zircon-type ZrSiO4, Cu at an interstitial site (Cu_{i}) by r2SCAN meta-GGA (remark: the spin is unsure; a lower state may be missing) => on-site magnetic moment of Cu in the +2 charge state, integrated over the PAW sphere 0.61 μ_B
tetragonal perovskite TiPbO3, Ti-site Cu (Cu_{Ti}) by r2SCAN meta-GGA (remark: the spin is unsure; this charge state isn't settled) => on-site magnetic moment of Cu in the -1 charge state, integrated over the PAW sphere 0.91 μ_B, on-site magnetic moment of Cu in the -2 charge state, integrated over the PAW sphere 0.66 μ_B